CsRb3Au4 in Im-3m | PET-MAD-S 1.6 (machine-learned potential) | speed of sound (shear waves, polycrystal) 1.082 km s⁻¹ | elastic Debye temperature θD 109.3 K
Mg₄AsBrCl₄ in Amm2 | GGA-PBEsol | speed of sound (shear waves, polycrystal) 1.964 km s⁻¹ | elastic Debye temperature θD 224.1 K
Al₃GaP₂As₂ in Pm | GGA-PBEsol | speed of sound (shear waves, polycrystal) 3.537 km s⁻¹ | elastic Debye temperature θD 420.9 K
Ti₄CN₃ in Pm3̄m | r²SCAN+rVV10 | speed of sound (shear waves, polycrystal) 6.461 km s⁻¹ | elastic Debye temperature θD 1000 K
barium zirconium lead oxide Ba₄Zr₃PbO₁₂ in Im3̄m | SevenNet-0 (machine-learned potential) | speed of sound (shear waves, polycrystal) 3.461 km s⁻¹ | elastic Debye temperature θD 458.2 K
Be₃Zn₃Se₃Te₂S in P31m | GGA-PBEsol | speed of sound (shear waves, polycrystal) 2.629 km s⁻¹ | elastic Debye temperature θD 316.9 K
tin silicide SnSi₅ in P2/m | GFN1-xTB (tight binding) | speed of sound (shear waves, polycrystal) 3.527 km s⁻¹ | elastic Debye temperature θD 409.9 K
cesium rubidium gallium sulfide Cs₃RbGa₄S₈ in C2 | PET-OMat-S (machine-learned potential) | speed of sound (shear waves, polycrystal) 1.355 km s⁻¹ | elastic Debye temperature θD 141.3 K
K2MgZnF6 in Fm-3m | PET-MAD-S 1.6 (machine-learned potential) | speed of sound (shear waves, polycrystal) 3.538 km s⁻¹ | elastic Debye temperature θD 499.7 K
intermetallic PdAuIn₈ in C222 | MACE-MPA-0 (machine-learned potential) | speed of sound (shear waves, polycrystal) 0.915 km s⁻¹ | elastic Debye temperature θD 105.8 K
rubidium potassium fluoride RbK₅F₆ in C2/m | GGA-PBEsol | speed of sound (shear waves, polycrystal) 2.468 km s⁻¹ | elastic Debye temperature θD 305.2 K
SnSi₅N₈ in Pm | PET-OMat-S+D3(BJ) (machine-learned potential) | speed of sound (shear waves, polycrystal) 4.672 km s⁻¹ | elastic Debye temperature θD 691.1 K
K₂Li₈TaNbO₁₀ in P1 | MACE-MPA-0 (machine-learned potential) | speed of sound (shear waves, polycrystal) 3.245 km s⁻¹ | elastic Debye temperature θD 475.0 K
Al₂Ga₂PBi₂Sb in C2 | PET-MAD-S 1.6 (machine-learned potential) | speed of sound (shear waves, polycrystal) 2.317 km s⁻¹ | elastic Debye temperature θD 252.2 K
TaNb₂Si₉C₁₂ in P31m | SevenNet-l3i5 (machine-learned potential) | speed of sound (shear waves, polycrystal) 4.394 km s⁻¹ | elastic Debye temperature θD 650.0 K
CdFeCoSb₂P₆O₂₄ in R3 | PET-OMat-S (machine-learned potential) | speed of sound (shear waves, polycrystal) 3.426 km s⁻¹ | elastic Debye temperature θD 479.9 K
magnesium tin selenide Mg₃SnSe₄ in Pm3̄m | GGA-PBE | speed of sound (shear waves, polycrystal) 2.715 km s⁻¹ | elastic Debye temperature θD 315.8 K
Mg₈Si₃Ge in Pm3̄m | PET-MAD-S 1.6 (machine-learned potential) | speed of sound (shear waves, polycrystal) 4.607 km s⁻¹ | elastic Debye temperature θD 545.8 K
SnGeSi₄O₁₂ in C2 | MACE-MPA-0 (machine-learned potential) | speed of sound (shear waves, polycrystal) 3.168 km s⁻¹ | elastic Debye temperature θD 427.6 K
In4ScAlN6 in Cm | MACE-MPA-0 (machine-learned potential) | speed of sound (shear waves, polycrystal) 3.053 km s⁻¹ | elastic Debye temperature θD 413.8 K
HgGeSe₂ in Pmn2₁ | GGA-PBE (remark: doubtful: it relaxed to a cell whose proportions differ from the given one's by over 8%) | speed of sound (shear waves, polycrystal) 1.500 km s⁻¹ | elastic Debye temperature θD 165.2 K
Sc₂TiSiO₇ in Cm | GGA-PBEsol | speed of sound (shear waves, polycrystal) 4.098 km s⁻¹ | elastic Debye temperature θD 593.4 K
Mg2Y4Ni2CuAg in Amm2 | PET-OMat-S (machine-learned potential) | speed of sound (shear waves, polycrystal) 2.060 km s⁻¹ | elastic Debye temperature θD 246.8 K
Ga₄SbAs₃ in P4̄3m | GGA-PBEsol | speed of sound (shear waves, polycrystal) 2.670 km s⁻¹ | elastic Debye temperature θD 305.5 K
CsCl-type TaMo | r2SCAN meta-GGA | speed of sound (shear waves, polycrystal) 2.325 km s⁻¹ | elastic Debye temperature θD 305.2 K
intermetallic YTaMoW₃ in R3m | MACE-MPA-0 (machine-learned potential) | speed of sound (shear waves, polycrystal) 2.199 km s⁻¹ | elastic Debye temperature θD 278.1 K
calcium magnesium cadmium oxide CaMg₃CdO₅ in Imm2 | MACE-MPA-0 (machine-learned potential) | speed of sound (shear waves, polycrystal) 4.121 km s⁻¹ | elastic Debye temperature θD 604.8 K
CuNi3Zn4 in I4/mmm | PET-OMat-S (machine-learned potential) | speed of sound (shear waves, polycrystal) 2.551 km s⁻¹ | elastic Debye temperature θD 369.5 K
ZrTaWMoAl₁₂ in Pmm2 | MACE-MPA-0 (machine-learned potential) | speed of sound (shear waves, polycrystal) 3.925 km s⁻¹ | elastic Debye temperature θD 521.7 K
intermetallic Nb₃V in Fm3̄m | PET-OMAD-S (machine-learned potential) | speed of sound (shear waves, polycrystal) 1.457 km s⁻¹ | elastic Debye temperature θD 194.2 K [observed: Nb0.75V0.25 (alloy, Im-3m): Debye temperature 278 K (calorimetric)]
Bi₄Se₃SI₄ in Pm | DFT-LDA | speed of sound (shear waves, polycrystal) 1.222 km s⁻¹ | elastic Debye temperature θD 130.0 K
La8O4SeS7 in P1 | MACE-MPA-0 (machine-learned potential) | speed of sound (shear waves, polycrystal) 2.415 km s⁻¹ | elastic Debye temperature θD 282.9 K